Task: estimate the vdW-DF-C09 result for CoRuNi2Si2 [Pmn21] (remark: doubtful).
Answer: CoNiSi–RuNiSi mixing energy (Pnma endmembers as reference) 27.46 meV atom⁻¹